Ca1 Ni9 Zr2 (space group R-3m) by r2SCAN meta-GGA -> unsigned quadrupole coupling constant (QCC) of Zr 12.6 MHz, max. NQR freq. (Zr) 3.77 MHz
Au1 Ba2 Pd2 (space group Immm) by r2SCAN meta-GGA -> density of states at the Fermi energy 0.43 per eV per atom